[PET-OMat-S (machine-learned potential)] tetragonal InS3Y4 in I4/mmm, No. 139: elastic constant C44 = 27.94 GPa, isotropic Poisson ratio (VRH) = 0.258, polycrystalline longitudinal elastic wave velocity vl = 5.058 km/s, shear sound speed (polycrystalline) = 2.887 km/s, elastic Debye temperature θD = 333.3 K
[vdW-DF2] tetragonal S2W3 in I4/mmm, No. 139, at the lattice parameters of Nb3S2: average DOS within approximately ±0.2 eV of the Fermi level = 0.871 states/eV per atom
[BEEF-vdW] triclinic Cr10ReW in P-1, No. 2, (001) biaxial strain, ε = +1%: average DOS within approximately ±0.4 eV of the Fermi level = 0.918 states/eV per atom
[r2SCAN] 4H-stannic sulfide, -1% uniaxial deformation along [11-20]: optical transition energy (median) = 6.003 eV
[DD-RSH-CAM] rhombohedral C3LuN6Sc in R3, No. 146: absorption edge at α = 10 μm⁻¹ = 5.813 eV, reflectance R at λ = 589 nm = 9.903 %, real part of the complex refractive index at 589 nm = 1.918, Im(ñ) at 589 nm = 0.000, real part of the complex refractive index at 193 nm = 2.627, Im(ñ) at 193 nm = 1.031
[MACE-MPA-0 (machine-learned potential)] tetragonal GeInPt5 in P4/mmm, No. 123, (001) biaxial strain, ε = -0.75%: V/N = 16.6 Å^3/atom
[GW (G0W0@r2SCAN)] Pb2SnHf3O9 in Cmmm, on the lattice of Pb2SnTi3O9: absorption edge at α = 10 μm⁻¹ = 3.894 eV, reflectance R at λ = 589 nm = 19.38 %, real part of the complex refractive index at 589 nm = 2.573, Im(ñ) at 589 nm = 0.000, real part of the complex refractive index at 193 nm = 2.531, Im(ñ) at 193 nm = 1.446
[r2SCAN] cubic Mn3Pt in Pm-3n, No. 223 (remark: not the ground state): magnetization M = 2.97 μB/atom
[LDA] cubic MoNb in Pm-3m, No. 221: average DOS within approximately ±0.2 eV of the Fermi level = 0.556 states/eV per atom, average Fermi velocity = 8.865 10⁵ m/s, shear modulus (VRH average) = 89.94 GPa, Young's modulus E in the Hill approximation = 240.2 GPa, elastic constant C11 = 423.8 GPa, elastic constant C12 = 152.4 GPa
[r2SCAN-L] AuBi in P63/mmc (remark: doubtful): average Fermi velocity = 9.156 10⁵ m/s
[PBEsol] cubic Fe4HgTa in F-43m, No. 216: average DOS within approximately ±0.2 eV of the Fermi level = 0.734 states/eV per atom, spin polarisation near the Fermi level = 1.78 %, shear modulus (VRH average) = 100.2 GPa, Young's modulus E in the Hill approximation = 259.3 GPa, elastic constant C11 = 327.0 GPa, elastic constant C12 = 152.0 GPa
[PBEsol] zinc-blende magnesium selenide in F-43m, No. 216, (001) biaxial strain, ε = +3%: absorption edge at α = 10 μm⁻¹ = 3.731 eV, reflectance R at λ = 589 nm = 17.95 %, real part of the complex refractive index at 589 nm = 2.471, Im(ñ) at 589 nm = 0.000, real part of the complex refractive index at 193 nm = 2.428, Im(ñ) at 193 nm = 1.701; vs experimental value: unstrained MgSe (rock salt, Fm-3m): refractive index 2.44 (at 589 nm)
[MS0] cubic S7Y2Zr2 in Fd-3m, No. 227 (remark: doubtful): hole conductivity effective mass (directional harmonic mean) = 0.543 mₑ
[GFN1-xTB (tight binding)] tetragonal NbW7 in P4/mmm, No. 123: V/N = 16.7 Å^3/atom
[r2SCAN] orthorhombic FeMnSi2Y in F222, No. 22, F222 ordered phase (remark: doubtful: it includes the strain energy of another functional's geometry): energy relative to the ordered I-4m2 structure = 25.25 meV atom⁻¹
[r2SCAN+rVV10] RbCuC2 in P42/mmc: conduction-band effective mass = 0.41 mₑ
[r2SCAN] Ba2TiOS3 in Immm, on the lattice of Ba2HfOS3: calculated E_gap = 1.12 eV
[HSE06] tetragonal MoN5Ti4 in I4/mmm, No. 139: V/N = 9.4 Å^3/atom
[mBEEF] tetragonal Co9CrSc2 in P4/mmm, No. 123 (remark: doubtful): average DOS within approximately ±0.4 eV of the Fermi level = 0.582 states/eV per atom, spin polarisation near the Fermi level = -79.58 %, maximum site-projected spin moment = 2.687 μB
[LDA] hexagonal FeNi5 in P-62m, No. 189: magnetization M = 0.94 μB/atom
[PET-OMat-S (machine-learned potential)] monoclinic Fe3Mn2Ni3Pt4 in P2/m, No. 10 (remark: not the ground state): heat of formation = -0.18 eV per atom
[QSGW] trigonal AuBrCuI in P3m1, No. 156: calculated minimum direct band gap = 1.862 eV
[TASK] tetragonal AsPdRh in P4/nmm, No. 129: average DOS within approximately ±0.2 eV of the Fermi level = 0.138 states/eV per atom
[HSE06+BSE] orthorhombic Mg3MnO4 in Cmmm, No. 65, at the lattice parameters of Mg3CuO4: Eb^exc of the direct-exciton ground state = 0.513 eV, refractive index n at 589 nm with electron-hole interaction = 1.775
[r2SCAN] hexagonal C4LaSi4 in P-6m2, No. 187: heat of formation = 0.14 eV per atom
[PBEsol] orthorhombic Ni7Pt5 in Pmmm, No. 47: mass density = 15.35 g/cc, average nearest-neighbor distance ⟨dNN⟩ = 2.509 Å, lattice parameter a = 3.670 Å, b = 5.229 Å, unit-cell parameter c = 7.817 Å, min. NN distance for Pt = 2.463 Å
[PBEsol] orthorhombic B4CrV in Pmma, No. 51, at the lattice parameters of VWB4: polycrystalline longitudinal elastic wave velocity vl = 9.315 km/s, shear sound speed (polycrystalline) = 5.963 km/s, elastic Debye temperature θD = 966.8 K
[HSE06+D3] TiZr3SSe7 in P3m1, +2.4% biaxial strain in the (0001) plane: calculated minimum direct band gap = 0.959 eV, energy difference ΔE with respect to the unstrained lattice = 12.25 meV atom⁻¹, mean in-plane stress σ∥ (positive = tensile) = 3.094 GPa
[HSE06] TiNb3C4 in Pmm2: calculated E_gap = 0.00 eV
[SevenNet-0 (machine-learned potential)] tetragonal Cr7Ir in P4/mmm, No. 123 (remark: without LO-TO splitting): top zone-centre optical mode = 221 1/cm
[r2SCAN] trigonal ordered Cd0.125Mg0.875S0.75Se0.25 in P3m1, No. 156, (0001) biaxial strain, ε = +3%: calculated minimum direct band gap = 2.884 eV
[SCAN] Ba2Bi2O5 in P21/c, at 4.5 GPa: hole conductivity effective mass (directional harmonic mean) = 1.444 mₑ